Computed values

According to HSE06+D3, orthorhombic CBr2Se4 (space group Pna21) ([010] axis strained uniaxially by +1.5%) has a longest distance from C to its first shell of neighbours of 1.849 Å and a mean transverse strain of -0.457 %.

At the HSE06 level, orthorhombic Al4CO4 (aluminium tetraoxycarbide) (space group Cmc21) ((001) in-plane biaxial strain of -1%) shows a longest distance from C to its first shell of neighbours of 1.947 Å and a strain normal to the (001) plane of 0.855 %.

According to HSE06+D3, CO2 (space group Pbcn) (-2.25% biaxial strain in the (100) plane) has a longest distance from C to its first shell of neighbours of 1.162 Å.

At the PBEsol level, orthorhombic GaCo5C2 (space group Immm) ((001) in-plane biaxial strain of +1%) shows a longest distance from C to its first shell of neighbours of 2.110 Å and a strain normal to the (001) plane of -1.240 %.

At the r2SCAN level, orthorhombic PbV3C (space group Cmcm) shows a longest distance from C to its first shell of neighbours of 2.020 Å.

At the r2SCAN+D3(BJ) level, C4N5Se3 (space group P-1) (+2% biaxial strain in the (001) plane) shows a longest distance from C to its first shell of neighbours of 1.463 Å and a strain normal to the (001) plane of -1.325 %.

At the HSE06+D3 level, C6H3I3 (space group P212121) (at 4.5 GPa) shows a longest distance from C to its first shell of neighbours of 1.386 Å and a change in volume of -24.58 %.

At the rVV10 level, monoclinic C4H2N10O7 (space group Pc) (under 6 GPa pressure) shows a longest distance from C to its first shell of neighbours of 1.438 Å and a change in volume of -15.86 %.

According to HSE06+D3, monoclinic C6F4I2 (space group P21/c) (under 0.5 GPa pressure) has a longest distance from C to its first shell of neighbours of 1.385 Å and a change in volume of -5.581 %.

According to HSE06+D3, C6H12Se2 (space group P-1) (at 1 GPa) has a longest distance from C to its first shell of neighbours of 1.487 Å and a change in volume of -9.223 %.

At the HSE06+D3 level, triclinic C6H4ClNO2 (space group P-1) (under 1.5 GPa pressure) shows a longest distance from C to its first shell of neighbours of 1.470 Å and a change in volume of -9.026 %.

At the HSE06+D3 level, triclinic C6H4F4Br2P2 (space group P-1) (under 1.5 GPa pressure) shows a longest distance from C to its first shell of neighbours of 1.342 Å and a change in volume of -12.69 %.